DFT results

Within PBEsol, the point defect Ir(Co) (6-fold site) in Zr4Co7Ge6 (Im-3m, #229) (1/14 substitution) is found to have a density of states within about 0.4 eV of the Fermi level of 0.539 states/eV per atom.